Simulation summary

Crystal  Space group  Case  Theory  Remark  Surface energy σ [J m⁻²]
Y3PdZn3Ge2(10-10) slab  P-62m  11.8 Å thin film  PET-OMat-S (machine-learned potential)  -  1.17
Pd3InSn2(100) slab  Cmcm  12.2 Å thin film  PBEsol  -  1.19
RbKBrI  P4/mmm  (110) surface, 3.5 Å film  MACE-MPA-0 (machine-learned potential)  -  0.10
W3CrB4(010) slab  Imm2  7.7 Å thin film  PBEsol  -  4.08
NaBaHgBi(110) slab  F-43m  8.5 Å thin film  PBEsol  -  0.43
Cd2OS(110) slab  Cmc21  3.5 Å thin film  PET-MAD-S 1.6 (machine-learned potential)  -  0.42
Hf2VC3  I4/mmm  (110) surface, 4.5 Å film  HSE06  doubtful: it includes the strain energy of another functional's geometry  1.58
ThCr2Si2-type RbCo2Se2(101) slab  -  11.0 Å thin film  r2SCAN+rVV10  -  0.60
MnCo5(110) slab  P4/mmm  6.9 Å thin film  MEAM (force field)  -  1.99
HfTiN(11-20) slab  P3m1  15.5 Å thin film  SOGGA  doubtful: it includes the strain energy of another functional's geometry  2.51
Co5Se8(001) slab  F-43m  14.5 Å thin film  SevenNet-l3i5 (machine-learned potential)  -  0.30
MgSnSi2O6(001) slab  C2/c  5.1 Å thin film  LDA  doubtful: it includes the strain energy of another functional's geometry  0.80
Ba2PdCuP2(11-20) slab  P-6m2  6.2 Å thin film  SevenNet-0 (machine-learned potential)  -  0.54
SrLaCuSe3(010) slab  P21/m  10.3 Å thin film  WC  doubtful: it includes the strain energy of another functional's geometry  0.73
MnZnF4  P21/c  (010) surface, 4.8 Å film  SOGGA  not the ground state; doubtful: it includes the strain energy of another functional's geometry  0.49
Sr5CaZn6(100) slab  Cmmm  8.0 Å thin film  PET-MAD-S 1.6 (machine-learned potential)  -  0.60
Cs4HgP2(11-20) slab  R-3m  9.2 Å thin film  PBEsol  -  0.24
CsAcTe2(11-20) slab  R-3m  7.2 Å thin film  PBEsol  -  0.50
CrRh2(001) slab  Cmcm  10.5 Å thin film  r2SCAN-L  doubtful: it includes the strain energy of another functional's geometry  2.28
LuCuIn(10-10) slab  P-62m  18.9 Å thin film  AM05  doubtful: it includes the strain energy of another functional's geometry  1.70
double perovskite La2NiTiO6(010) slab  -  11.1 Å thin film  PBEsol  -  1.16
Zr2Nb2Pd(101) slab  I4/mmm  6.5 Å thin film  r2SCAN  -  2.24
Mg4PdZn2(0001) slab  R-3m  21.6 Å thin film  WC  doubtful: it includes the strain energy of another functional's geometry  0.79
Ti4CO5(100) slab  C2/m  18.3 Å thin film  OFR2  doubtful: it includes the strain energy of another functional's geometry  0.80
LaYSc2O6(010) slab  Pmn21  11.5 Å thin film  r2SCAN+D3(BJ)-ATM  -  1.46
CdGa2HfO6(11-20) slab  P-3m1  5.1 Å thin film  r2SCAN+D3(BJ)-ATM  -  1.17
WRh3(100) slab  Pmmn  8.6 Å thin film  HSE06  doubtful: it includes the strain energy of another functional's geometry  2.73
Ba3Ge4(010) slab  Immm  5.0 Å thin film  r2SCAN  -  0.76
Ga3NP2(010) slab  Imm2  10.9 Å thin film  HSE06  -  0.84
ordered Mg0.5Cd0.5S0.5Te0.5(11-20) slab  R3m  4.3 Å thin film  r2SCAN  -  0.29
Hf4Sb2AsP  P-3m1  (11-20) surface, 5.7 Å film  HISS  doubtful: it includes the strain energy of another functional's geometry  1.55
CaScSe2(11-20) slab  R-3m  7.9 Å thin film  PET-MAD-S 1.6 (machine-learned potential)  -  0.90